Calculated properties

When orthorhombic InAgAsCl (space group I212121) is calculated with PBE, the distance from Ag to its farthest first-shell neighbor is 2.538 angstrom.
We ran PBE on monoclinic Sn4Ni4CuAg7 (space group Pm) ((010) in-plane biaxial strain of +2%) and found that its distance from Ag to its farthest first-shell neighbor is 3.303 angstrom and its out-of-plane strain ε⊥ for the (010) orientation is -2.102 %.
When orthorhombic Ti2Cr2AgCuS8 (space group Imm2) (+2% axial strain in the [100] direction) is calculated with r²SCAN, the distance from Ag to its farthest first-shell neighbor is 2.426 angstrom and the average Poisson strain is -0.610 %.
We ran PBEsol on Pt5AgCu3Al3 (space group P2/m) (-3% biaxial strain in the (100) plane) and found that its distance from Ag to its farthest first-shell neighbor is 2.855 angstrom and its out-of-plane strain ε⊥ for the (100) orientation is 3.138 %.
We ran PBE on monoclinic Al3AgCo2 (space group Cm) (at p = 4.5 GPa) and found that its distance from Ag to its farthest first-shell neighbor is 3.038 angstrom and its volume strain εV is -3.166 %.
We ran PBE on monoclinic Sn2Cu3Ag3 (space group Pm) (+1% axial strain in the [001] direction) and found that its distance from Ag to its farthest first-shell neighbor is 3.113 angstrom and its average Poisson strain is -0.352 %.
We ran r²SCAN on monoclinic Cu4Ag (space group C2/m) ((100) in-plane biaxial strain of -1%) and found that its distance from Ag to its farthest first-shell neighbor is 2.671 angstrom and its out-of-plane strain ε⊥ for the (100) orientation is 1.431 %.
We ran PBEsol on orthorhombic AgCo3 (space group Pmmm) ((001) in-plane biaxial strain of +3%) and found that its distance from Ag to its farthest first-shell neighbor is 2.676 angstrom and its out-of-plane strain ε⊥ for the (001) orientation is -2.795 %.
We ran r²SCAN on α-AgSbS2 (space group C2/c) (-0.75% uniaxial strain along [001]) and found that its distance from Ag to its farthest first-shell neighbor is 2.630 angstrom and its average Poisson strain is 0.282 %.
When orthorhombic AgAuNi2 (space group Pmm2) is calculated with PBEsol, the distance from Ag to its farthest first-shell neighbor is 2.721 angstrom.
When monoclinic AgMo5 (space group P2/m) (-2% axial strain in the [001] direction) is calculated with PBE, the distance from Ag to its farthest first-shell neighbor is 3.217 angstrom and the average Poisson strain is 0.734 %.
When Pt2AgCu5 (space group Cmmm) (-1.5% biaxial strain in the (010) plane) is calculated with PBEsol, the distance from Ag to its farthest first-shell neighbor is 2.747 angstrom and the out-of-plane strain ε⊥ for the (010) orientation is 2.188 %.